Calculated properties

When HfRu3B [Pm-3m] is calculated with GGA-PBE, the volume is 13.9 Å³/atom.

We ran GGA-PBE on tetragonal PaCo$_2$Be$_2$ [I4/mmm, No. 139] and found that its volume is 12.7 Å³/atom.

When monoclinic CrPCl$_8$ [C2/c, No. 15] is calculated with r2SCAN+rVV10, the volume is 25.2 Å³/atom.

We ran r²SCAN on Ca4YO(BO3)3 [Cm] and found that its volume is 12.4 Å³/atom.

We ran r²SCAN on monoclinic CuPd$_4$O$_5$ [Pm, No. 6] and found that its volume is 12.2 Å³/atom.

When HfTaInC [R3m] is calculated with r²SCAN, the volume is 16.4 Å³/atom.

We ran r²SCAN on DyHO [Pnma] and found that its volume is 12.4 Å³/atom.

We ran r²SCAN on monoclinic NiCoO(PO$_4$) [C2/c, No. 15] and found that its volume is 10.1 Å³/atom.

When orthorhombic KCuPdF$_6$ [Pmmm, No. 47] is calculated with r²SCAN, the volume is 14.3 Å³/atom.

When triclinic LiV$_2$F$_7$ [P$\bar{1}$, No. 2] is calculated with r²SCAN, the volume is 10.7 Å³/atom.

We ran r²SCAN on hexagonal ScZrTe$_2$ [P6$_3$/mmc, No. 194] and found that its volume is 24.7 Å³/atom.

We ran r²SCAN on cubic FeRh$_2$Zn [Fm$\bar{3}$m, No. 225] and found that its volume is 13.2 Å³/atom.